DFT results

We ran PBEsol on the point defect Mg_Rh^0 in In3Mg2Rh (Pmma) (24-atom simulation cell) and found that its density of states within about 0.4 eV of the Fermi level is 0.317 states/eV per atom.
When BaMgPb (P4/nmm) is calculated with LDA, the density of states within about 0.4 eV of the Fermi level is 0.302 states/eV per atom.
We ran r2SCAN+SOC on a neutral Nb-on-W antisite in TiNbW2Al12 (Pmmm) (32-atom cell) and found that its density of states within about 0.4 eV of the Fermi level is 0.230 states/eV per atom.
We ran optPBE-vdW on PPt3Se4Y8 (R-3m) and found that its density of states within about 0.4 eV of the Fermi level is 0.636 states/eV per atom.
When a neutral Pd vacancy (site 5 of 5) in ScNbPd14 (P4/mmm) (32-atom cell) is calculated with PBEsol, the density of states within about 0.4 eV of the Fermi level is 0.971 states/eV per atom.
We ran r2SCAN on P substituting for N in PdCu3N (Pm-3m) (1 in 7) and found that its density of states within about 0.4 eV of the Fermi level is 0.114 states/eV per atom.
We ran rSCAN on the point defect Sb_Ru in B2Ru (Pmmn) (doped with 12.5% antimony) and found that its density of states within about 0.4 eV of the Fermi level is 0.299 states/eV per atom.
When AgAl2Ti (P4mm) is calculated with r2SCAN, the density of states within about 0.4 eV of the Fermi level is 0.484 states/eV per atom.
When the point defect V_Pt^0 (next to 4 Ag and 8 Pt) in AgPt6Sn (P4/mmm) (32-atom simulation cell) is calculated with HSE06, the density of states within about 0.4 eV of the Fermi level is 0.647 states/eV per atom.
We ran SOGGA11 on As substituting for Sb (site 2 of 3) in Y6Sb5Se (C2/m) (1 in 15) and found that its density of states within about 0.4 eV of the Fermi level is 0.218 states/eV per atom.
When the point defect V_Cu^0 in CuHf4Zn (P4/mcc) (24-atom simulation cell) is calculated with PBEsol, the density of states within about 0.4 eV of the Fermi level is 1.056 states/eV per atom.
When the point defect Al_V in B2 RuV (Pm-3m) (substituted fraction x = 1/16) is calculated with PBEsol (remark: doubtful), the density of states within about 0.4 eV of the Fermi level is 1.421 states/eV per atom.
We ran PBEsol on AlBa3O (Pm-3m) and found that its density of states within about 0.4 eV of the Fermi level is 0.815 states/eV per atom, its shear modulus (Hill average) is 18.05 GPa, its Young's modulus (Hill average) is 46.51 GPa, its elastic constant C11 is 59.62 GPa, its elastic constant C12 is 25.16 GPa and its elastic constant C44 is 18.62 GPa.
We ran HSE06 on the point defect Al_Co in Co3Cu2Y (P6/mmm) (substituted fraction x = 1/18) and found that its density of states within about 0.4 eV of the Fermi level is 0.274 states/eV per atom, its spin polarisation near the Fermi level is 11.06 %, its net spin moment of the cell is 25.5 μB and its largest spin moment on one atom is 1.886 μB.
We ran r2SCAN on Nb6Ru7Ta (C2/m) and found that its density of states within about 0.4 eV of the Fermi level is 0.471 states/eV per atom.
We ran PBEsol on La5Sn3I (P63/mcm) and found that its density of states within about 0.4 eV of the Fermi level is 0.876 states/eV per atom.
When a neutral Mo-on-V antisite in VMo2 (Cmcm) (36-atom cell) is calculated with HISS, the density of states within about 0.4 eV of the Fermi level is 0.443 states/eV per atom.
When the point defect Gd_Ru in B2 AlRu (Pm-3m) (doped with 12.5% gadolinium) is calculated with optB88-vdW+U, the density of states within about 0.4 eV of the Fermi level is 0.500 states/eV per atom, the spin polarisation near the Fermi level is 2.24 %, the net spin moment of the cell is 7.268 μB and the largest spin moment on one atom is 6.935 μB.
When the point defect K_Ba in Ba2NiO4 (I4/mmm) (doped with 10% potassium) is calculated with PBEsol, the density of states within about 0.4 eV of the Fermi level is 0.895 states/eV per atom, the spin polarisation near the Fermi level is -32.75 %, the net spin moment of the cell is 4.519 μB and the largest spin moment on one atom is 0.392 μB.
We ran HSE06 on the point defect Zr_W in Al2WZn (I-4m2) (substituted fraction x = 1/9) and found that its density of states within about 0.4 eV of the Fermi level is 0.183 states/eV per atom.
When the point defect Au_Ni^0 in AuCu2NiZn4 (R-3m) (32-atom simulation cell) is calculated with PBEsol, the density of states within about 0.4 eV of the Fermi level is 0.277 states/eV per atom.
We ran HSE06 on Cu9Mg2Y (R-3m) and found that its density of states within about 0.4 eV of the Fermi level is 0.350 states/eV per atom.
We ran r2SCAN on a neutral Si interstitial in Ba3Ga4Si2 (C2/m) (27-atom cell) and found that its density of states within about 0.4 eV of the Fermi level is 0.384 states/eV per atom.
When the point defect Bi_Ge (site 3 of 4) in ordered WGe0.8Si1.2 (I4mm) (doped with 25% bismuth) is calculated with r2SCAN, the density of states within about 0.4 eV of the Fermi level is 0.383 states/eV per atom.